Computed values

carbon dioxide-III, at 2 GPa / HSE06+D3 / conduction-band effective mass 0.71 m_e